Computed values

[r2SCAN+SOC] W2VNb (No. 216), Pb substituting for vanadium (Pb_V), 1 out of 8: average DOS within approximately ±0.4 eV of the Fermi level = 0.758 states/eV per atom
[HSE06] NiAs-type AlAs, Na substituting for Al (Na_Al), Na doping level: 2.78%: average DOS within approximately ±0.4 eV of the Fermi level = 0.219 states/eV per atom
[LDA] RhMn2Se4 (No. 1), neutral H interstitial defect (H_i), cell size N_atoms = 35: average DOS within approximately ±0.4 eV of the Fermi level = 0.500 states/eV per atom, spin polarisation in the vicinity of the Fermi level = -21.91 %, total spin moment per cell = 2.73 μB, largest single-site spin moment (m_max) = 3.828 μB
[PBEsol] Sr2PdCu3Sn4 (C222): average DOS within approximately ±0.4 eV of the Fermi level = 0.446 states/eV per atom
[HSE06] Al9Cu2Pt4 (No. 156): average DOS within approximately ±0.4 eV of the Fermi level = 0.166 states/eV per atom
[r2SCAN] Co2FeScSb2 (No. 31): average DOS within approximately ±0.4 eV of the Fermi level = 0.458 states/eV per atom, spin polarisation in the vicinity of the Fermi level = 42.36 %, largest single-site spin moment (m_max) = 3.087 μB
[HSE06] Ni3Co3Si4 (No. 25), Au substituting for Ni (Au_Ni) (next to 2 Co, 3 Ni and 6 Si), 1 out of 12: average DOS within approximately ±0.4 eV of the Fermi level = 0.234 states/eV per atom, spin polarisation in the vicinity of the Fermi level = -2.74 %, total spin moment per cell = 17.06 μB, largest single-site spin moment (m_max) = 1.927 μB
[vdW-DF] AuYLaSi3 (No. 69): average DOS within approximately ±0.4 eV of the Fermi level = 0.357 states/eV per atom
[r2SCAN+SOC] ZnMoTa2 (No. 123), neutral Zn-on-Ta antisite defect (Zn_Ta), cell size N_atoms = 32: average DOS within approximately ±0.4 eV of the Fermi level = 0.545 states/eV per atom
[HISS] Bi5S8 (No. 216), Se substituting for S (Se_S) (3-fold site), 1 out of 16 (remark: doubtful: the cell's symmetry or starting geometry may have kept it from a lower structure): average DOS within approximately ±0.4 eV of the Fermi level = 0.213 states/eV per atom
[r2SCAN+SOC] BiZnAg (No. 12), Sb substituting for Zn (Sb_Zn), 1 out of 8: average DOS within approximately ±0.4 eV of the Fermi level = 0.301 states/eV per atom
[MS-B86bl] AlFe4Si3 (No. 123), In substituting for Al (In_Al), 1 out of 4: average DOS within approximately ±0.4 eV of the Fermi level = 0.385 states/eV per atom
[HSE06] ZnPd2V (No. 123), neutral Pd-on-Zn antisite defect (Pd_Zn), cell size N_atoms = 32: average DOS within approximately ±0.4 eV of the Fermi level = 0.454 states/eV per atom
[r2SCAN] Mo3Cr3Ge2 (No. 155): average DOS within approximately ±0.4 eV of the Fermi level = 0.645 states/eV per atom
[PBEsol] Al2FeB2 (No. 127), neutral B self-interstitial (B_i), cell size N_atoms = 40: average DOS within approximately ±0.4 eV of the Fermi level = 0.313 states/eV per atom, spin polarisation in the vicinity of the Fermi level = 1.38 %, total spin moment per cell = 2.893 μB, largest single-site spin moment (m_max) = 0.507 μB
[N12] AlIn2Zr3 (No. 123), Tl substituting for Al (Tl_Al), 1 out of 4: average DOS within approximately ±0.4 eV of the Fermi level = 0.705 states/eV per atom